* P63/mmc BaNiO3(11-20)/Fm-3m KBr(100) heterostructure: r2SCAN+rVV10 with HSE06 band edges valence-band edge of BaNiO3 above that of KBr -0.629 eV, conduction-band edge of BaNiO3 above that of KBr -2.95 eV